Calculated properties

Q: What does r2SCAN meta-GGA give for an O atom (bonded to 2 In and 1 Ga at 1.87 to 2.12 Å) in amorphous phase of In-Ga-Zn-O with 3:2:1 cation stoichiometry (defect-free, quenched sample 7) (remark: such values missed their lab check; a learned potential made the glass)?
A: The ¹⁷O quadrupolar coupling constant C_Q is 5.20 MHz and the η (EFG) is 0.88.